Computed values

SrTe2 (I4/mcm) by r²SCAN → bulk modulus 35 GPa
SnSi3 (P-4m2), pressurized to 0.5 GPa by SG4 → volume 22.9 Å³/atom
Ag2ScSi2 (I4/mmm), lattice parameters set to EuAg2Si2 values by HSE06 → computed band gap 0.00 eV
CdCu2SiS2Se2 (C2) by HSE06 → formation energy -0.59 eV/atom
B20 rhenium monosilicide by LDA → computed band gap 0.00 eV [experiment: band gap = 0 eV (FeSi type, a metal, no gap)]
LiRb3Cs2F6 (C2) by LDA → volume 19.7 Å³/atom
ZrIrGe (P-62m) by MACE-MPA-0 (machine-learned potential) → bulk modulus 199 GPa
ZnRa2SeO6 (Fm-3m) by HISS (remark: doubtful: the cell is unstable against strain in DFT) → elastic constant C11 109.2 GPa, elastic constant C12 150.3 GPa, elastic constant C44 106.2 GPa